DFT results

Compound; Space group; Case; Method; Remark; Result; observed
Ba3Ir2O9; R-3c; -; r2SCAN; -; "absolute value of the nuclear quadrupole coupling constant of iridium 13.5 MHz; highest NQR transition frequency for Ir 6.75 MHz"; -
trigonal Pd2AuSn2; P-3m1, no. 164; -; r2SCAN; -; "absolute value of the nuclear quadrupole coupling constant of gold 271 MHz; highest NQR transition frequency for Au 136 MHz"; -
monoclinic Mg2CdTe3; Cc, no. 9; -; r2SCAN+rVV10; -; "u_rms(Te) along a at 298 K 0.131 angstrom; Te rms displacement from equilibrium along b, ⟨u_b²⟩^(1/2), at 298 K 0.130 angstrom; rms vibrational amplitude of tellurium in the c direction at 298 K 0.132 angstrom"; -
LaRhAu; P21/c; -; r2SCAN; -; quadrupole asymmetry parameter for lanthanum 0.79; -
monoclinic MgP4O11; P21/c, no. 14; hole carriers; r2SCAN + spin-orbit coupling; The holes are so heavy that they may hop rather than move in bands, which the calculation assumes; "Seebeck coefficient S at T = 900 K and doping concentration 1e+18 cm⁻³ 793 uV/K; Seebeck coefficient S at T = 900 K and doping concentration 1e+19 cm⁻³ 594 uV/K; Seebeck coefficient S at T = 900 K and doping concentration 1e+20 cm⁻³ 395 uV/K; Seebeck coefficient S at T = 900 K and doping concentration 1e+21 cm⁻³ 191 uV/K"; -
tetragonal Mg6ZnVO8; P4/mmm, no. 123; -; r2SCAN; -; smallest spin wave velocity 1.6 km/s; -
orthorhombic HfTi2IrAu2Al3; Amm2, no. 38; -; r2SCAN; -; "Au-site V_zz -9.26 ×10²¹ V/m²; quadrupole asymmetry parameter for gold 0.84; absolute value of the nuclear quadrupole coupling constant of gold 122 MHz; highest NQR transition frequency for Au 68.1 MHz"; -
magnesium silicon arsenide (001)/zinc tin phosphide (100), coincidence cell 3; -; -; HSE06; not checked against measurements; "VBM of MgSiAs2 relative to ZnSnP2 0.04 eV; CBM of MgSiAs2 relative to ZnSnP2 0.07 eV"; -
CsAgOsBr6; P312; 189Os Mössbauer spectrum; r2SCAN+rVV10; -; "electric quadrupole interaction parameter eQV_zz for osmium -24.47 mm/s; Os-site V_zz -34.4 ×10²¹ V/m²; quadrupole asymmetry parameter for osmium 0.00"; -
MgCu2 Laves phase; -; -; BLYP; -; "c33 111 GPa; c44 37.1 GPa; c66 37.1 GPa"; C44 = 42.3 GPa
ZrO2; Pca21; interstitial Zr, in the growth that favours it most; r2SCAN with HSE06 band edges; further charges may be stable; formation energy with the Fermi level at midgap 1.52 eV; -
Sb2Po2S; R-3m; -; r2SCAN+rVV10; -; formation energy per atom -0.12 eV per atom; -
monoclinic Cs2Cu2F7; C2/m, no. 12; -; r2SCAN shifted to the HSE06 gap; -; real part of the complex refractive index at 589 nm 1.17; -
monoclinic HgBiSb; P21/m, no. 11; -; r2SCAN+rVV10; -; "Hg-site V_zz -4.95 ×10²¹ V/m²; quadrupole asymmetry parameter for mercury 0.18; absolute value of the nuclear quadrupole coupling constant of mercury 46.3 MHz; highest NQR transition frequency for Hg 23.3 MHz"; -
Pt4Au5; I4/mmm; -; r2SCAN; -; "Pt-site V_zz 1.18 ×10²¹ V/m²; quadrupole asymmetry parameter for platinum 0.55"; -
hexagonal GeSb4Te7; P-3m1, no. 164; electron carriers; r2SCAN + spin-orbit coupling; The undoped crystal's own electrons and holes change the coefficient by 10 μV/K or more up to 10¹⁸ per cm³ at 300 K, up to 10¹⁹ at 600 K and up to 10²⁰ at 900 K, and the second set's often at heavier doping and lower temperature too. Those values, of which some even have their sign reversed, hang on the gap, and on giving electrons and holes the same relaxation time. r2SCAN usually makes a gap too narrow. HSE06 gives these bands a gap of 0.10 eV; "Seebeck coefficient S at T = 600 K and doping concentration 1e+18 cm⁻³ 47 uV/K; Seebeck coefficient S at T = 600 K and doping concentration 1e+19 cm⁻³ -79 uV/K; Seebeck coefficient S at T = 600 K and doping concentration 1e+20 cm⁻³ -126 uV/K"; -